| Crystal | Symmetry | System | Method | ΔE_sub [eV] |
|---|---|---|---|---|
| Ba3La4O9 | R3 | Lu substituting for La (site 4 of 4), 1 in 8 | MACE-MPA-0 (machine-learned potential) | -0.96 |
| CaIrPtSi₂ | Cmme | Ag_Ir, 1 in every 6 substituted | MACE-MPA-0 (machine-learned potential) | 2.07 |